crystal  system  method  remark  result
clean Ru(0001) surface  reaction Ta(NtBu)(NMe2)3 → C10H26N4Ta* + H* (by C-H scission; Ta(NtBu)(NMe2)3 = (tert-butylimido)tris(dimethylamido)tantalum) at a full inhibitor layer of aniline (bound by aniline → C6H6N* + ½ H2; 1.9 per nm²), cell footprint 1.57 nm²  r2SCAN+rVV10  -  C–H distance of the forming or breaking bond in the activated complex 1.71 Å; H–Ru distance of the forming or breaking bond in the activated complex 1.78 Å; C–Ru distance of the forming or breaking bond in the activated complex 2.60 Å
clean Cu(111) surface  reaction Ru(EtCp)2 → C14H17Ru* + H* (by C-H scission; Ru(EtCp)2 = bis(ethylcyclopentadienyl)ruthenium) at a full inhibitor layer of trichloro(propyl)silane (bound by Si(nPr)Cl3 → SiC3H7Cl2* + Cl*; 2.0 per nm²), less one molecule per cell,, cell footprint 1.48 nm²  r2SCAN+rVV10  an unconfirmed saddle; the inhibitors move aside, over an unknown barrier  C–H distance of the forming or breaking bond in the activated complex 1.66 Å; H–Cu distance of the forming or breaking bond in the activated complex 1.63 Å; C–Cu distance of the forming or breaking bond in the activated complex 2.00 Å
bare W(110)  reaction HfCp(NMe2)3 → C11H22HfN3* + H* (by C-H scission; HfCp(NMe2)3 = (cyclopentadienyl)tris(dimethylamido)hafnium) at a full inhibitor layer of pyridine (bound by pyridine → C5H4N* + ½ H2; 4.7 per nm²), 1.48 nm² cell  r2SCAN+rVV10  -  C–H distance of the forming or breaking bond in the activated complex 1.77 Å; H–W distance of the forming or breaking bond in the activated complex 1.98 Å; C–W distance of the forming or breaking bond in the activated complex 3.24 Å